Calculated properties

With r2SCAN meta-GGA, we obtain for the (110) surface of FeAlTiO5 [Cmc21] an adsorption energy of whole CH4 in r2SCAN of -0.13 eV.

With the study of adsorption in HSE06 (starting from r2SCAN+rVV10's structures), we obtain for the (112) facet of magnesium zinc sulfide (MgZnS₂) [P4̄m2, no. 115] an adsorption energy of O by HSE06 of 1.62 eV, an adsorption energy of S by HSE06 of 0.76 eV and an adsorption energy of O less that of S by HSE06 of 0.85 eV.

Calculations on the (100) facet of lead titanium oxide (Pb₂Ti₃O₈) [C2/m, no. 12] with r2SCAN+U yield an adsorption energy of H on an anion of 0.43 eV.

With r2SCAN+rVV10, we obtain for rubidium telluride (Rb₂Te₅) [C2/m, no. 12] a formation energy of -0.64 eV/atom.

Experiment gives LaFeO3 (Pnma) an ordered moment of 4.4 μB (orthorhombic perovskite, for Fe, neutron diffraction) and a saturation magnetisation of 0.008294 T (weak ferromagnetism of canted antiferromagnet). Calculations on LaFeO₃ perovskite [Pnma, no. 62] with r2SCAN meta-GGA yield a largest atomic moment of 3.80 μB, a magnetisation of 0.00 T and a lead of parallel spins over the best other order of -311 meV per magnetic atom.

Calculations on the Sc-Cu compound Sc₅Cu₂ [C2/c, no. 15] with r2SCAN meta-GGA yield a bulk modulus of 66 GPa.

With r2SCAN meta-GGA, we obtain for the (001) surface of BaAg2SiS4 [I-42m] a surface energy of 0.37 J/m2.

With r2SCAN meta-GGA, we obtain for the (010) surface of KCu2VS4 [Ama2] a surface energy of 0.15 J/m2.

Calculations on the (103) facet of cobalt aluminum silicide (Co₃Al₂Si) [P4/mmm, no. 123] with r2SCAN meta-GGA (remark: on (103), O next to Al, H to Co) yield a barrier to splitting adsorbed H2O in r2SCAN of 0.44 eV, a barrier to splitting gaseous H2O in r2SCAN of 0.09 eV and a transition-state energy for splitting H2O in r2SCAN of 0.093 eV.

With r2SCAN meta-GGA, we obtain for the (310) surface of Sc3ZnN [Pm-3m] a surface energy of 1.77 J/m2.

With r2SCAN+rVV10, we obtain for barium copper cadmium sulfide (Ba₂Cu₂Cd₂S₅) [C2/m, no. 12] a bulk modulus of 53 GPa.

Calculations on η6-Cu₅Sn₄(310) with r2SCAN meta-GGA yield a surface energy of 0.82 J/m2.

With r2SCAN+rVV10, we obtain for the (210) facet of Pa-Sc-Tc compound PaScTc₂ [Fm3̄m, no. 225] a surface energy of 2.11 J/m2.

With r2SCAN meta-GGA, we obtain for the (11-22) surface of YAg2Zn3 [P6/mmm] a work function of 4.01 eV.

With r2SCAN meta-GGA, we obtain for Ag6In [R-3] a formation energy of 0.02 eV/atom.

Calculations on CaAsS₃ [P2₁/c, no. 14] with r2SCAN+rVV10 yield a bulk modulus of 37 GPa.

With r2SCAN meta-GGA, we obtain for Heusler Rh₂CuSn [Fm3̄m, no. 225] a density of 11.06 g/cm³, an energy above competing phases of -88 meV/atom, a cohesive energy of 4.88 eV/atom and a states at Fermi level of 0.39 per eV per atom.

Calculations on the (102) facet of Ti-Ni-Cu compound TiNi₂Cu [Pmmn, no. 59] (no spin) with r2SCAN+rVV10 yield a surface energy of 2.66 J/m2.

With HSE06 hybrid DFT, we obtain for Tl8SeS7O24F8 [Cm] a formation energy of -1.44 eV/atom.

With a learned potential, on slabs that it relaxed and DFT didn't, we obtain for barium calcium aluminum fluoride (BaCaAlF₇) [P2/c, no. 13] a mean surface energy of the equilibrium shape, from slabs that a learned potential relaxed and DFT didn't of 0.53 J/m², a share of the equilibrium shape on its main form of face, from slabs that a learned potential relaxed and DFT didn't of 39 %, a flatness of the equilibrium shape, from slabs that a learned potential relaxed and DFT didn't of 1.31, an elongation of the equilibrium shape, from slabs that a learned potential relaxed and DFT didn't of 1.02 and a sphericity of the equilibrium shape, from slabs that a learned potential relaxed and DFT didn't of 0.884.

With r2SCAN meta-GGA, we obtain for the (101̄1) facet of Ce-Rh compound Ce₃Rh₄ [R3̄, no. 148] a work function of 3.06 eV.

With HSE06 hybrid DFT, we obtain for BaZr(BO₃)₂ [R3̄c, no. 167] a magnetic moment of 0.00 μB/atom.

Calculations on DyAlO₃ perovskite with HSE06 hybrid DFT (remark: 4f levels left out) yield a computed band gap of 7.45 eV.

With r2SCAN meta-GGA, we obtain for Sc₂TeO₆(110) [P4₂/mnm, no. 136] an ionization potential of 7.61 eV.